r2SCAN meta-GGA gives a Ni_Ag× center in orthorhombic Ni3AgCu4 (space group Pmm2, orthorhombic) (32-atom cell) an average outward displacement of the defect's nearest neighbors of -0.062 Å and a greatest distance moved by any host atom of 0.100 Å. WC gives the (11-20) surface of MgYCuP2 (space group P3m1) (16.0 Å film) a VBM depth below vacuum of 3.68 eV. r2SCAN meta-GGA gives the (1 1 0) surface plane of tetragonal MgSc2Ni (space group P4/mmm, tetragonal) (6.8 Å film) an electronic DOS in a window of about ±0.2 eV centered on the Fermi energy of 0.855 states/eV per atom. r2SCAN meta-GGA predicts that the (10-10) surface plane of rhombohedral Sc3IrO (space group R-3c, rhombohedral) (7.0 Å film) has a surface energy per unit area of 1.41 J/m^2. HSE06 hybrid DFT predicts that a Ti_Sn× center in cubic Ti2NbSn (space group Fm-3m, cubic) (32-atom cell, from the pure elements) (remark: doubtful: it includes the strain energy of another functional's geometry) has a formation energy of 1.57 eV. Experiment gives undoped CaF2 (Fm-3m) a band gap of 12.6 eV. AK13 gives a neutral F vacancy (4-fold site) in CaF2 (space group P-62m) (54-atom cell) a calculated largest energy gap near the Fermi level of 4.858 eV and a calculated ε(lowest unoccupied) − ε(highest occupied) of 3.721 eV. mBEEF gives the (0001) surface plane of rhombohedral VMo4 (space group R-3m, rhombohedral) (17.9 Å film) an electronic DOS in a window of about ±0.2 eV centered on the Fermi energy of 0.710 states/eV per atom. GGA-PBEsol predicts that tetragonal CdZnS2 (space group P-4m2, tetragonal) has a formation energy of -0.72 eV per atom. PBEsol+DMFT gives Ca3MnN3 (space group Cmcm) a largest local d moment surviving at long times in the paramagnet of 2.043 μB and a largest instantaneous d-electron local moment of 2.483 μB. rev-vdW-DF2 gives a Hf_Co center in C15 NbCo2 (1 in 16) an electronic DOS in a window of about ±0.4 eV centered on the Fermi energy of 1.483 states/eV per atom. r2SCAN+D3(BJ) predicts that a Te_I center in monoclinic PoSbI (space group C2/m, monoclinic) (1 in 12) has a ΔE_sub of 1.41 eV. GGA-PBEsol gives a Sb_As center (site 1 of 2) in monoclinic Nb4AsP3 (space group Cm, monoclinic) (1 in 4) a ΔE_sub of 1.66 eV.